Computed values

| crystal | symmetry | system | theory | work function [eV] |
|---|---|---|---|---|
| copper thallium arsenide (CuTlAs) | P4/nmm, tetragonal | (001) surface | r2SCAN+rVV10 | 3.51 |
| magnesium iridium boride (MgIr4B4) | P42/n, tetragonal | (100) surface | DFT-r2SCAN | 4.49 |
| intermetallic CuAg5 | P4/mmm, tetragonal | (203) surface | DFT-r2SCAN | 4.29 |
| intermetallic Cu7Ag | P4/mmm, tetragonal | (104) surface | DFT-r2SCAN | 4.75 |